First-principles data

r2SCAN run on RuAl in #221, isolated 0.21 nm thick (110) slab, 1 atom thick, at 300 K, current in the [001] direction (remark: not checked against measurements; magnetic here, unlike the bulk, perhaps spuriously) finished: ballistic electrical conductance per unit transverse length = 3.35 G₀/nm, area-specific ballistic conductance G_bal/A = 1.23 ×10¹⁵ S/m², (G_bal/A)/(G_bal/A)_bulk = 0.971, CRTA conductivity divided by the bulk value at identical τ = 0.838, percentage of ballistic conductance carried by majority-spin electrons = 34 %
RPBE on rescaled r2SCAN geometries run on Ir in #225, isolated 2.32 nm thick (110) slab, number of atomic layers: 17, T: 300 K, transport axis: [001] (remark: not checked against measurements) finished: ballistic electrical conductance per unit transverse length = 38.7 G₀/nm, area-specific ballistic conductance G_bal/A = 1.28 ×10¹⁵ S/m², (G_bal/A)/(G_bal/A)_bulk = 0.639, CRTA conductivity divided by the bulk value at identical τ = 0.377
RPBE on rescaled r2SCAN geometries run on Cu in #225, isolated 2.32 nm thick (100) slab, number of atomic layers: 13, T: 300 K, transport axis: [001] (remark: not checked against measurements) finished: ballistic electrical conductance per unit transverse length = 31.4 G₀/nm, area-specific ballistic conductance G_bal/A = 1.02 ×10¹⁵ S/m², (G_bal/A)/(G_bal/A)_bulk = 0.970, CRTA conductivity divided by the bulk value at identical τ = 0.944